## gaseous SnBr, name: tin monobromide
ωB97M-V without VV10//ωB97X-D3(BJ) results
remark: not checked against measurements
isotropic static electronic polarizability: 11.1 Å3

## gaseous BH(NH3), name: amminehydridoboron
ωB97M-V without VV10//ωB97X-D3(BJ) results
remark: not checked against measurements; a ground state's spin is unsure
isotropic static electronic polarizability: 7.30 Å3

## gaseous CaBr2, name: calcium dibromide
ωB97M-V without VV10//ωB97X-D3(BJ) results
remark: not checked against measurements
isotropic static electronic polarizability: 11.1 Å3

## gaseous AsH2(CF3), name: (trifluoromethyl)arsine
ωB97M-V without VV10//ωB97X-D3(BJ) results
remark: not checked against measurements
isotropic static electronic polarizability: 7.19 Å3